DFT results

DFT-r2SCAN predicts that orthorhombic ruthenium diboride (-0.5% (010) biaxial strain) has a largest Ru–ligand distance in the first coordination shell of 2.262 angstrom and an out-of-plane strain normal to (010) of 0.305 %.

DFT-r2SCAN gives Pd2Au (I4/mmm) a density of states N(E) averaged over approximately E_F ± 0.2 eV of 1.266 states/eV per atom and a mean carrier speed at the Fermi energy of 3.082 10⁵ m/s.

DFT-PBEsol predicts that Ba₂Lu₂O₅ (P4/mmm) (+1.5% (001) biaxial strain) has a minimum optical phonon frequency ω_min at the Γ point (imaginary modes negative) of -33.64 cm^-1, an average high-frequency dielectric constant of 4.440, a n_avg (long-wavelength limit, mean over directions) of 2.107 and a birefringence (n_e − n_o) of 0.038.

N12-SX predicts that NaRb₂TeF (P4/mmm) has a computed minimum direct band gap of 2.118 eV.

DFT-HSE06 predicts that Rb2K3AuO2Te (Pmm2) (remark: doubtful) has an electron effective mass m* of 0.87 mₑ.

DFT-HSE06 gives RbSnInF6 (P1) a computed VBM–CBM gap of 5.1 eV.

DFT-PBEsol predicts that Ba₂Sr₂O₃ (Cmm2) has a ΔE_f of -2.2 eV per atom.

AM05 gives chalcopyrite zinc tin antimonide (+1.2% (001) biaxial strain) an average volume per atom of 32 Å³ per atom.